## Mo8TaTi3 (Immm)
r2SCAN results
real part ε_1 of the complex permittivity for 633 nm light: 0.30
dielectric loss factor ε″ at 633 nm wavelength: 30

## BaIr3Si7 (R-3c)
r2SCAN results
real part ε_1 of the complex permittivity for 633 nm light: 14
dielectric loss factor ε″ at 633 nm wavelength: 13

## Ga2MgNi3 (P63/mmc)
r2SCAN results
real part ε_1 of the complex permittivity for 633 nm light: -8.3
dielectric loss factor ε″ at 633 nm wavelength: 14

## As4CuMgSi2 (I-4)
r2SCAN results
real part ε_1 of the complex permittivity for 633 nm light: 8.5
dielectric loss factor ε″ at 633 nm wavelength: 1.7

## Ca2RhPtP2 (Pmc21)
r2SCAN results
real part ε_1 of the complex permittivity for 633 nm light: 6.0
dielectric loss factor ε″ at 633 nm wavelength: 14

## Ge3W5 (I4/mcm)
r2SCAN results
real part ε_1 of the complex permittivity for 633 nm light: 0.02
dielectric loss factor ε″ at 633 nm wavelength: 23

## Ag6Au2Ga (C2/m)
r2SCAN results
real part ε_1 of the complex permittivity for 633 nm light: -15
dielectric loss factor ε″ at 633 nm wavelength: 8.1

## Al2GeZr (I4/mmm)
r2SCAN results
real part ε_1 of the complex permittivity for 633 nm light: 13
dielectric loss factor ε″ at 633 nm wavelength: 33

## In6Li2Na (Immm)
r2SCAN results
real part ε_1 of the complex permittivity for 633 nm light: 4.9
dielectric loss factor ε″ at 633 nm wavelength: 33

## In2Pd8Sb (C2/m)
r2SCAN results
real part ε_1 of the complex permittivity for 633 nm light: -6.2
dielectric loss factor ε″ at 633 nm wavelength: 14

## AuCaNi (Imma)
r2SCAN results
real part ε_1 of the complex permittivity for 633 nm light: -7.5
dielectric loss factor ε″ at 633 nm wavelength: 16

## Ag2IrMg8 (C2/m)
r2SCAN results
real part ε_1 of the complex permittivity for 633 nm light: -8.5
dielectric loss factor ε″ at 633 nm wavelength: 16